1. thermal ALD of RhSi on Si-terminated MnP-type RhSi(011) (b < a < c) using Rh(CH2CHCH2)3 followed by SiHCl3 and then H2, doses: 10 Pa for 2 s then 100 Pa for 10 s then 100 Pa for 10 s, with 5 s purges: a mean-field microkinetic model on RPBE//rev-vdW-DF2 (worse than guessing on published processes) (remark: this model missed its lab check; growth from the precursor alone may be false; the precursor already loosens a ligand as it lands; the model has no sink for the precursor's carbon, so any that stays limits growth; self-limited growth, off the film's composition; not yet steady) net Rh growth per cycle at 200 °C 0.30 atoms/nm², net Si growth per cycle at 200 °C 0.00 atoms/nm², net Rh growth per cycle at 300 °C 0.41 atoms/nm², net Si growth per cycle at 300 °C 0.093 atoms/nm²
2. thermal ALD of Rh on Rh(111) from Rh(acetylacetonate)(CO)2, followed by (CH3)2NNH2, doses: 10 Pa for 2 s then 100 Pa for 10 s, with 5 s purges, acac: acetylacetonate: a mean-field microkinetic model on rev-vdW-DF2 (worse than guessing on published processes) (remark: this model missed its lab check; the model has no sink for the precursor's carbon, so any that stays limits growth; unlimited, CVD-like growth from an endless supply of gas, with solid C favoured) net Rh growth per cycle at 300 °C 5.5 atoms/nm², net Rh growth per cycle at 400 °C 53 atoms/nm²